First-principles data

* aqueous silicon–hydrogen bond oxidation in the Si(SiH₃)(OH)₂–H cluster model of Si with peracetic acid as the oxidizing agent, microsolvated by 3 additional H2O, c(etchant) = 1 mol/L, oxidation in multiple steps: PBE0-D3(BJ)/SMD//B3LYP-D4 (remark: this method missed its lab check) log10(k_Eyring/s⁻¹) per bond at 25 °C with 1 mol/L etchant -1.0
* exchange reaction TiBr₄(g) + GeH₄(g) → TiHBr₃(g) + GeH₃Br(g): PBE0-D3(BJ)//ωB97X-D3(BJ) (remark: not checked against measurements) enthalpy of reaction at 298 K 103.6 kJ mol⁻¹
* interstitial hydrogen near the interface of an Al₂O₃ layer on In-terminated InP(001), 0.5 Å into the amorphous Al2O3 from interface 2, the lower cation-terminated (001) face of InP against Al2O3, bonded to 1 O at charge +1: hybrid DFT (HSE06) (remark: one site in one model; shallow levels aren't counted; includes a wider rearrangement of the stack) thermodynamically stable charge state for all Fermi levels in the InP gap 1 e
* amorphous SiO₂ with a surface OH density of 4.1 nm⁻², etch step (*O)2SiF2 + HCl(g) + NH3(g) → (*O)SiClF2 + *OH + NH3(g) (HCl breaking the Si-O back bond, with NH3 as the proton's relay; once the site has reacted with 1 HF), attack on the 1.61 Å bond of the Si with pre-reaction bonds to F (1.57, 1.58 Å) and O (1.60, 1.61 Å), in a cell of 1.45 nm²: RPBE//r²SCAN+rVV10 (remark: r2SCAN+rVV10 missed its lab check on barriers; a higher saddle may lie on the way; one patch of a glass that a learned potential made; one site of one small amorphous model; the product is barely a minimum; the saddle covers only a later part of the step; the saddle covers only part of the step; the surface is metastable, as it has a lower form) transition-state energy relative to the adsorbed products 0.14 eV
* diamond cubic silicon [Fd3̄m], Te–Zn complex (Te_Si–Zn_Si), charge +1, spin 1/2, about Cs symmetry, nucleus: Si with 1 Zn at 2.32 Å and 3 Si at 2.34 Å, 4.04 Å from the atom with the most spin: PBEsol on HSE06 geometries (remark: probably depends on the cell's size; rough, as it's sensitive to the k-mesh; the isotropic part lacks core polarization) isotropic ²⁹Si hyperfine parameter A_iso 4.50 MHz, b(²⁹Si) (A∥ = a + 2b) -1.27 MHz
* amorphous Ga-Zn mixed oxide with a molar Ga-to-Zn ratio of 1:1, O atom (bonded to 2 Ga and 1 Zn; 2.44 Å from the defect) at an O vacancy holding one H (charge -1; as H on metal; the missing O was bonded to 2 Ga and 1 Zn; nearest metals Ga at 1.2 Å, Ga at 1.8 Å, Zn at 2.1 Å, Ga at 3.4 Å and Ga at 3.7 Å): LAK on r²SCAN geometries (remark: such values missed their lab check; a learned potential made the glass; metals trap two of the electrons; the sign means little, as η is near 1) electric quadrupole coupling constant C_Q of the O-17 nucleus 3.47 MHz
* ferroelectric orthorhombic hafnium oxide, Al–Y complex (Al_Hf–Y_Hf), charge -1, spin 1/2, about C1 symmetry, nucleus: O with 1 Al at 1.90 Å, 1 Hf at 2.29 Å and 1 Y at 2.56 Å, with the most spin: PBEsol on HSE06 geometries (remark: this charge is never the stable one; the electron may be partly the host's own) a_iso(¹⁷O) -31.0 MHz, ¹⁷O dipolar hyperfine coupling T (A∥ = a_iso + 2T) -85.7 MHz, ¹⁷O nuclear quadrupole coupling e²Qq/h -8.38 MHz, net unpaired spin inside the atomic Voronoi polyhedron 0.568 electrons
* amorphous Ga-Zn mixed oxide with a molar Ga-to-Zn ratio of 5:1, Ga atom (bonded to 4 O; 3.15 Å from the defect) at an O vacancy holding one H (charge +1; as H on metal; the missing O was bonded to 3 Ga; nearest metals Ga at 1.6 Å, Ga at 1.9 Å, Ga at 2.3 Å, Ga at 3.2 Å and Ga at 3.6 Å): LAK on r²SCAN geometries (remark: such values missed their lab check; a learned potential made the glass; includes a lasting rearrangement of the glass) C_Q (e²qQ/h) of ⁷¹Ga -14.4 MHz
* B4 Al₀.₆₇Sc₀.₃₃N with 4.17% P occupancy of the anion site, zero stress, single Al₃₂Sc₁₆P₂N₄₆ SQS, lowest-energy unconstrained switching path found, 48 f.u. reversed: r²SCAN+rVV10 transition-state cell volume normalised by the number of cation sites 24.11 Å³, lattice parameter ratio c/a of the transition-state structure 1.558, calculated band gap (at the transition state) 2.62 eV
* dissociation of adsorbed N₂H₄ into 2 adsorbed NH₂ on Rh(211) at a Cl precoverage of 5.6 nm⁻², lateral cell area: 1.07 nm²: harmonic transition-state theory on optB88-vdW//rev-vdW-DF2 (remark: the same calculation in rev-vdW-DF2 missed its lab check on clean surfaces' barriers) log10 of the forward rate coefficient in s⁻¹ at 200 °C 7.5, log10 of the forward rate coefficient in s⁻¹ at 300 °C 8.7, log10 of the forward rate coefficient in s⁻¹ at 400 °C 9.6, log10 of the site-normalized backward rate constant in s⁻¹ at unit coverages, 300 °C 1.0
* MgF₂ (110), ligand transfer F* + GaCl3 → Cl* + GaFCl2, which hands Cl to a top Mg atom (originally bonded to 5 F), A = 1.58 nm² per surface cell: r²SCAN+rVV10 zero-point correction to the adsorption energy before reaction 0.03 eV
* adsorbate-free Mo (110) facet, C atom (bonded to H and 2 C, and to 2 Mo of the surface; one of 2 alike) of intact adsorbed RuCp2, areal coverage of 0.89 per square nanometer: PBEsol ΔSCF on r²SCAN+rVV10 geometries (remark: not checked against measurements; partly dissociated, with a bond stretched by over 18%) vacuum-referenced C 1s binding-energy shift (work function of the adsorbate-free surface added) vs. C bonded to H, 2 C and Ru in gas-phase bis(cyclopentadienyl)ruthenium -1.16 eV
* ZB indium phosphide, Cd–P complex (Cd_In–P_In), charge -1, C1 symmetry, local vibrational mode: the 8th highest of 10, mostly of atoms other than the defect's P, in a phonon gap: DFT (r2SCAN) (remark: its lab check passed, but had no case like this) harmonic vibrational wavenumber 262 cm⁻¹
* bare Cu2O(111), C atom (bonded to 3 H and C; one of 2 alike) of intact adsorbed iPrOH, coverage 0.81 per nm²: PBEsol ΔSCF on r²SCAN+rVV10 geometries (remark: its lab check passed, but had no case like this; another termination may be more stable; the surface is metastable, as it has a lower form; includes a rearrangement of the slab) C 1s BE (vs. E_vac of the adsorbate-free surface, one-point calibration to experiment) 290.23 eV
* vitreous HfAl₂O₅, one Ar atom, at the transition state in the bottleneck of one simulation cell, centered 1.09 Å from the nearest atom of the unperturbed glass, shortest contact Ar···O 2.43 Å: r²SCAN+rVV10 (remark: a learned potential made the glass; bonds of the glass change; one of the path's saddles is unconfirmed, so the barrier may be too low) ω_harm of the guest (highest mode, fixed host) 310 cm⁻¹, ω_harm of the guest (2nd highest mode, fixed host) 220 cm⁻¹
* amorphous In-Ga mixed oxide with a molar In-to-Ga ratio of 2:1, nearest metal to an H on metal at an O vacancy holding two H (charge 0): LAK ΔSCF on r²SCAN geometries (remark: not checked against measurements; a learned potential made the glass; some sites aren't minima in HSE06; some sites include a lasting rearrangement of the glass) Ga 2p core-level shift (CLS) averaged over 9 Ga sites and referenced to the mean Ga binding energy in the defect-free film -0.08 eV, lowest Ga 2p binding energy shift among 9 Ga sites with respect to the Ga average in the defect-free film -0.40 eV, maximum ΔEB(Ga 2p) over 9 Ga-occupied sites, referenced to the mean for Ga in the defect-free film 0.37 eV, Ga 2p ΔBE spread (1σ over the 9 selected sites that are Ga) 0.25 eV, ΔBE(Ga 2p) vs. the defect-free film's Ga mean, avg. of the 5 sites bonded to 3 O + 1 H -0.02 eV, ΔBE(Ga 2p) vs. the defect-free film's Ga mean, avg. of the 4 sites bonded to 4 O + 1 H -0.15 eV
* *Ti(CH₃)Cl₃ → *Ti(CH₃)Cl₂ + *Cl on the N/Ti-terminated TiN(100) facet: optB88-vdW//rev-vdW-DF2 (remark: this method puts whole depositions too far uphill) ΔEr (each adsorbed species calculated separately) 0.86 eV
* reaction Mo((CH3)3CN)2(CH3NCH2)(N(CH3)2)* → Mo((CH3)3CN)2(N(CH3)2)* + CH3NCH2* on Si-terminated Mo5Si3(110): harmonic transition-state theory on RPBE//rev-vdW-DF2 (remark: the barrier may be too low, as DFT didn't follow the whole path) log10 of the forward rate coefficient in s⁻¹ at 200 °C 11.2, log10 of the forward rate coefficient in s⁻¹ at 300 °C 11.4, log10 of the forward rate coefficient in s⁻¹ at 400 °C 11.6, log10 of the site-normalized backward rate constant in s⁻¹ at unit coverages, 300 °C -4.7
* exchange reaction HfF₄(g) + SiH₂I₂(g) → HfF₃I(g) + SiH₂FI(g): transition-state theory with Eckart tunneling on PW6B95-D3(BJ)//ωB97X-D3(BJ) (remark: not checked against measurements) base-10 logarithm of the limiting high-pressure rate constant k∞ in cm³ molecule⁻¹ s⁻¹ at 100 °C -18.7, base-10 logarithm of the limiting high-pressure rate constant k∞ in cm³ molecule⁻¹ s⁻¹ at 200 °C -17.8, base-10 logarithm of the limiting high-pressure rate constant k∞ in cm³ molecule⁻¹ s⁻¹ at 300 °C -17.3, base-10 logarithm of the limiting high-pressure rate constant k∞ in cm³ molecule⁻¹ s⁻¹ at 400 °C -16.8
* bare monoclinic ZrO2(-111), Cl atom (bonded to Cl, and to Zr of the surface) of intact adsorbed Cl2, coverage 0.75 per nm²: HSE06 ΔSCF on r²SCAN+rVV10 geometries (remark: its lab check passed, but had no case like this; at best metastable, as a reacted form is lower; less sure, as electrons probably drifted into a level that the hole pulls down) Cl 2p3/2 BE (vs. E_vac of the adsorbate-free surface, one-point calibration to experiment) 206.47 eV
* wurtzite GaN alloyed with Lu at 33.3% of the cation sites, (0001) epitaxial film, biaxial strain of +3%, alloy modelled by one Ga₃₂Lu₁₆N₄₈ SQS, spatially uniform P reversal passing through hexagonal BN-like layers: HSE06 on r²SCAN+rVV10 geometries (remark: not checked against measurements) barrier height for polarization switching 232.6 meV per formula unit
* amorphous 10:1:1 indium-gallium-zinc oxide, In atom (bonded to 6 O; 3.17 Å from the defect) at interstitial H (charge -1; as a hydroxyl; nearest metals Ga at 2.5 Å, In at 2.7 Å, In at 2.9 Å, In at 2.9 Å and In at 2.9 Å): LAK on r²SCAN geometries (remark: such values missed their lab check, which had only other elements; a learned potential made the glass; metals trap two of the electrons, and in HSE06 such forms are almost never as stable as charge +1) ¹¹⁵In C_Q -325 MHz
* Al₄AsSb₃ [P4̄3m], Si substituting for Al (Si_Al), chemically ordered alloy: r²SCAN+rVV10 Q_Bader(Si), q = +1 0.42 e
* O vacancy occupied by a single H atom in amorphous In₂O₃, 150-atom cells, defect charge +1, H bridging two In at 1.76 and 2.39 Å, H to nearest O 2.52 Å: DFT (r2SCAN) (remark: a learned potential made the glass; this method's wavenumbers just missed their lab check) highest harmonic vibrational frequency of H 1639 cm⁻¹, Bader charge of the hydrogen atom -0.41 e